DFT results

[r2SCAN] Cu(Cr) alloy at 450 K: Gibbs free energy of grain boundary segregation = -0.315 eV, ΔE_seg (deepest site) = -0.399 eV, change in crystal volume due to one solute atom = 3.88 Å3
[r2SCAN+rVV10] hexagonal ScAl3C3 (0001) with an orthorhombic Ag3Sn (100) overlayer (remark: this method failed a lab check: work of separation): work per unit area to separate the interface into two free surfaces = 1.68 J/m^2